DFT results

gaseous S(OH)(OEt), name: ethoxo(hydroxo)sulfur; ωB97M-V without VV10//ωB97X-D3(BJ); permanent electric dipole moment 1.15 D